molybdenum deposition on a Mo(111) substrate by thermal ALD with sequential CpMo(NO)(CO)2 and O3 exposures, doses: 10 Pa for 2 s then 100 Pa for 10 s, with 5 s purges; a mean-field microkinetic model on rev-vdW-DF2 (worse than guessing on published processes) (remark: this model missed its lab check; the growth of metal is probably false, as such processes give oxides; the precursor already loosens a ligand as it lands; the model has no sink for the precursor's carbon, so any that stays limits growth; saturation is unsure, as dense layers rebuild the surface; by-products leave only because the model's crowding weakens their binding; self-limited growth); net GPC (Mo, 400 °C) 5.6 atoms/nm²